DFT results

compound	space group	system	functional	result
TiNb5NiPt	Pmm2	-	BEEF-vdW	density of states within about 0.2 eV of the Fermi level 0.836 states/eV per atom
Co2RhIrTa4	Amm2, no. 38	-	HISS	density of states within about 0.2 eV of the Fermi level 0.488 states/eV per atom
Ti3Co3GeSi2	P-6	+1.5% uniaxial strain along [0001]	DFT (r2SCAN)	density of states within about 0.2 eV of the Fermi level 0.640 states/eV per atom; energy relative to the unstrained cell 1.799 meV/atom; uniaxial stress, positive in tension 3.327 GPa
ZnNi4U	F-43m, no. 216	biaxially strained by +2.4% in the (001) plane	hybrid DFT (HSE06)	density of states within about 0.2 eV of the Fermi level 0.630 states/eV per atom
IrSi2	C2/m, no. 12	cell parameters taken from IrGe2	DFT (LDA)	density of states within about 0.2 eV of the Fermi level 0.345 states/eV per atom
PdTa4	I4/m, no. 87	10 GPa	DFT-PBEsol	density of states within about 0.2 eV of the Fermi level 0.854 states/eV per atom
HfSc2Ga4	Immm	-	DFT-PBEsol	density of states within about 0.2 eV of the Fermi level 0.816 states/eV per atom
PtAg3Co3Rh	P-4m2, no. 115	-	BEEF-vdW	density of states within about 0.2 eV of the Fermi level 1.165 states/eV per atom; spin polarisation near the Fermi level -70.11 %; largest spin moment on one atom 1.928 μB